Simulation summary

compound & space group & case & functional & remark & total magnetic moment per cell [Bohr magnetons] & maximum site-projected spin moment [Bohr magnetons] \\
\hline
GaAl5N6 & Cm & neutral H interstitial, 36-atom cell & DFT (PBEsol) & - & 0.926 & 0.591 \\
AlGaInScS$_6$ & R3 & Ga-site Sn, substituted fraction x = 1/4 & AM05 & doubtful & 0.017 & 0.003 \\
AlGa$_4$InN$_6$ & P3m1 & neutral N vacancy (site 4 of 6), 36 atoms per supercell & DFT (PBE) & doubtful & 0.123 & 0.038 \\
zinc-blende aluminum phosphide & F-43m & P-site Se, substituted fraction x = 1/16 & DFT (PBE) & doubtful & 0.107 & 0.002 \\
LaYO3 & P-3m1 & N substituting for O (next to 4 Y), 16.7% N & DFT (r2SCAN) & - & 1 & 0.510 \\
ZrHf$_3$O$_8$ & Pmm2 & Hf-site Ta (site 2 of 2), substituted fraction x = 1/6 & DFT (PBE) & - & 0.986 & 0.660 \\
Zn$_3$MgO$_4$ & Pm & Zn-site Cu (site 2 of 6), substituted fraction x = 1/12 & r2SCAN+rVV10 & - & 1 & 0.652 \\
hexagonal La2O3 & P-3m1 & Ba substituting for La, 1 in 12 & DFT (PBE) & - & 0.987 & 0.076 \\
LuGaAl2O6 & R3 & Cd substituting for Ga, 1 in 4 & DFT (PBE) & - & 0.999 & 0.086 \\
YNbO$_4$ (yttrium niobate) & P2$_1$ & Y-site Hf, substituted fraction x = 1/4 & DFT (r2SCAN) & - & 1 & 0.240 \\
PbSi$_2$C$_3$ & P6$_3$mc & neutral Pb vacancy, 36 atoms per supercell & BLYP & doubtful: the moment doesn't fit the electron count, so bands are partly filled on this k-mesh & 0.890 & 0.667 \\
YLuO$_2$F$_2$ & R3m & F-site S (next to 3 F, 1 Lu, 3 O and 3 Y), substituted fraction x = 1/8 & DFT (PBEsol) & - & 1 & 0.427 \\
TiSiO$_4$ (titanium orthosilicate) & I-4 & neutral Li interstitial, 24 atoms per supercell & DFT (LDA) & - & 0.999 & 0.592 \\
MoW$_2$S$_6$ & - & W-site Bi (site 1 of 2) in a sheet, Bi doping level: 16.7% & DFT (PBEsol) & doubtful: the moment doesn't fit the electron count, so bands are partly filled on this k-mesh & 0.557 & 0.078 \\
D019 Co$_3$Nb & - & Nb-site Ti, substituted fraction x = 1/6 & DFT (LDA) & - & 0.007 & 0.003 \\
Al6As5Sb & P3m1 & Ge substituting for As (site 2 of 5), 20% Ge & RPBE & doubtful & 0.130 & 0.080 \\
Ga3AlP3As & P3m1 & neutral Al vacancy, 32-atom cell & DFT (PBEsol) & doubtful: the moment doesn't fit the electron count, so bands are partly filled on this k-mesh & 0.668 & 0.134 \\
Al$_8$Se$_7$S & Cm & Al-site Si (site 8 of 8), substituted fraction x = 1/16 & DFT (r2SCAN) & doubtful: the moment doesn't fit the electron count, so bands are partly filled on this k-mesh & 0.872 & 0.058 \\
TiHfZr$_2$Ba$_4$O$_{12}$ & I4mm & O-site N (site 5 of 5), N doping level: 4.17% & DFT (r2SCAN) & - & 1 & 0.526 \\
AlGa$_3$P$_4$ & Amm2 & neutral P vacancy (next to 4 Ga), 32 atoms per supercell & DFT (r2SCAN) & doubtful: the moment doesn't fit the electron count, so bands are partly filled on this k-mesh & 0.665 & 0.063 \\
NbTaLi$_2$O$_6$ & R3 & neutral Ta vacancy, 40 atoms per supercell & DFT (PBE) & - & 5 & 1.000 \\
rock-salt lithium fluoride & - & neutral Li vacancy, 54 atoms per supercell & DFT (PBE) & - & 1 & 0.077 \\
Cd2HgS3 & P3m1 & neutral Cd vacancy (site 1 of 4), 36-atom cell & DFT (PBEsol) & doubtful & 0.445 & 0.078 \\
Al$_2$B$_3$N$_5$ & C2 & neutral N vacancy (site 2 of 3), 30 atoms per supercell & DFT (PBEsol) & - & 1 & 0.073 \\